Calculated properties

[G0W0 from r2SCAN] monoclinic ordered Mg0.8Zn0.2O [C2/m]: calculated Eg,dir − Eg (G0W0, no excitonic effects) = 0.53 eV
[G0W0 from r2SCAN] monoclinic As4Se4 [P21/c]: calculated Eg,dir − Eg (G0W0, no excitonic effects) = 0.37 eV